Calculated properties

[PBE0@PBE] orthorhombic GaAl4P5 (space group No. 44): calculated VBM–CBM gap = 2.9 eV
[PBEsol+D3(BJ)] monoclinic InSb3Se2Te4 (space group No. 6) (remark: doubtful: it includes the strain energy of another functional's geometry): ΔH_f = -0.2 eV/atom
[DFT (PBE)] hexagonal WS3 (space group No. 191): DOS near E_F (about ±0.4 eV) = 0.539 states/eV per atom
[DFT (PBE)] tetragonal CaSrTi2O6 (space group No. 99), -1.5% biaxial strain in the (001) plane: strain energy E_s = 3.003 meV atom⁻¹, mean biaxial stress (tension positive) = -2.199 GPa
[rev-vdW-DF2] alpha-SnO (space group P4/nmm), started as P4/nmm: ΔH_f = -1.5 eV/atom [measured: formation enthalpy = -286 kJ/mol (tetragonal)]
[PET-MAD-S 1.6 (machine-learned potential)] rhombohedral Ta4Nb3C7 (space group No. 166), -1.5% biaxial strain in the (0001) plane: strain energy E_s = 5.373 meV atom⁻¹, mean biaxial stress (tension positive) = -5.298 GPa
[PET-OMAD-S (machine-learned potential)] rhombohedral HgZnSSe (space group No. 160): C44 = 19.35 GPa, Hill-averaged Poisson ratio = 0.342, longitudinal sound velocity v_l (polycrystalline) = 3.611 km/s, v_t (polycrystal) = 1.770 km/s, Debye characteristic temperature from elastic data = 206.1 K
[DFT (r2SCAN)] tetragonal HfZr3O8 (space group No. 111): lowest optical phonon frequency at Γ (imaginary shown as negative) = 84.49 1/cm, average electronic part of the relative permittivity = 4.989, polarization-averaged long-wavelength refractive index = 2.233, Δn (n_e − n_o) = -0.126
[PET-OMat-S (machine-learned potential)] orthorhombic Pd5CoSi2Ge (space group No. 38): cell volume per atom = 14 Å^3/atom
[DFT (r2SCAN)] Ba4PbSn5O15 (space group P4/mmm), +6.75% shear strain between [100] and [001]: strain energy E_s = 19.94 meV atom⁻¹, σ_shear = 6.758 GPa
[DFT (PBEsol)] trigonal PtNiAl3 (space group No. 156), -0.5% biaxial strain in the (11-20) plane: DOS near E_F (about ±0.2 eV) = 0.209 states/eV per atom, strain energy E_s = 0.706 meV atom⁻¹, mean biaxial stress (tension positive) = -1.520 GPa
[SevenNet-0 (machine-learned potential)] cubic CoNi3Pt8 (space group No. 221): longitudinal sound velocity v_l (polycrystalline) = 3.916 km/s, v_t (polycrystal) = 1.173 km/s, Debye characteristic temperature from elastic data = 158.4 K